Q: What does MACE-MPA-0 (machine-learned potential) give for CaSn₂Te₃ in No. 164?
A: The bulk modulus is 37 GPa.